Computed values

| Compound | Symmetry | System | Theory | Remark | Result |
|---|---|---|---|---|---|
| CsIrS2 | P63/mmc | - | DFT-r2SCAN | - | energy of formation -0.83 eV/atom |
| Sr2TaNO3 | Cmcm | -3.6% biaxial strain in the (010) plane, other dimensions held | DFT-r2SCAN | doubtful | static permittivity 40.9 |
| Y2Rh2PbSi | Imma | - | DFT-HSE06 | - | energy of formation -0.93 eV/atom |
| hexagonal scandium oxide Sc<sub>2</sub>O | P6<sub>3</sub>mc, no. 186 | in the unit cell of Sc<sub>2</sub>N | DFT-r2SCAN | - | mean distance to the nearest neighbour 2.244 Å; mean distance from the O site to its 6 nearest neighbours 2.246 Å |
| orthorhombic SnCd<sub>2</sub>O<sub>4</sub> | - | - | PBEsol+D3 | without LO-TO splitting | top optical phonon 587 cm-1 |
| HgZn4S2Se3 | R3m | - | DFT-HSE06 | - | energy of formation -0.76 eV/atom |
| tetragonal strontium lanthanum indium nitride SrLa<sub>2</sub>InN | P4/mmm, no. 123 | - | PET-OMat-S (machine-learned potential) | - | energy of formation -0.80 eV/atom |
| tetragonal hafnium zirconium carbide Hf<sub>3</sub>ZrC<sub>4</sub> | I4/mmm, no. 139 | - | PET-OMat-S (machine-learned potential) | - | energy of formation -0.98 eV/atom |
| NiAs-type AlP | - | under an applied pressure of 4 GPa | GFN1-xTB (tight binding) | - | lowest optical phonon at the zone centre (negative if imaginary) 172.1 cm⁻¹ |
| Cr3Si-type Nb<sub>3</sub>Si | - | (001) in-plane biaxial strain of +1% | MS2 | - | density of states within about 0.2 eV of the Fermi level 1.322 states/eV per atom |
| tetragonal Zr<sub>4</sub>FeCo intermetallic | I422, no. 97 | - | r²SCAN+rVV10 | - | density of states within about 0.4 eV of the Fermi level 0.946 states/eV per atom |
| rhombohedral Al<sub>2</sub>Ga<sub>3</sub>P<sub>2</sub>Sb<sub>3</sub> | R3m, no. 160 | - | DFT-PBEsol | - | lowest optical phonon at the zone centre (negative if imaginary) 34.86 cm⁻¹ |
| trigonal beryllium cadmium zinc telluride Be<sub>2</sub>CdZnTe<sub>4</sub> | P3m1, no. 156 | - | DFT-r2SCAN | - | energy of formation -0.44 eV/atom |
| triclinic AlGaHgSeTe<sub>3</sub> | P1, no. 1 | - | PET-OMAD-S (machine-learned potential) | - | volume 30.0 Å³/atom |
| orthorhombic tungsten phosphide WP<sub>2</sub> | Cmc2<sub>1</sub>, no. 36 | strained +2.25% in shear between [010] and [100] | DFT-r2SCAN | - | phonon-limited resistivity at 300 K 34.0 μΩ cm |
| trigonal magnesium silver chloride MgAgCl<sub>3</sub> | P-31m, no. 162 | - | r²SCAN-L | - | theoretical smallest direct gap 3.498 eV |